Computed values

## BaPbNb<sub>2</sub>O<sub>6</sub> (space group P4/mmm), P = 10 GPa
r2SCAN results
electronic DOS in a window of about ±0.2 eV centered on the Fermi energy: 0.279 states/eV per atom

## MoN (space group P6<sub>3</sub>/mmc), biaxial ε<sub>∥</sub> = +1.6%, (0001) plane
r2SCAN results
electronic DOS in a window of about ±0.2 eV centered on the Fermi energy: 0.380 states/eV per atom
energy relative to the unstrained structure: 11.02 meV per atom
average in-plane stress (tensile positive): 10.79 GPa

## rhombohedral Sb, biaxial ε<sub>∥</sub> = +1.5%, (0001) plane
PW91 results
remark: doubtful
electronic DOS in a window of about ±0.2 eV centered on the Fermi energy: 0.080 states/eV per atom

## Mn<sub>3</sub>GaN (space group Pm-3m)
PBEsol results
electronic DOS in a window of about ±0.2 eV centered on the Fermi energy: 0.714 states/eV per atom
spin polarisation in the vicinity of the Fermi level: -30.59 %
highest spin moment of any atom: 0.997 Bohr magnetons
lab value: ordered moment = 2.34 μB (cubic, for Mn, 4.2 K)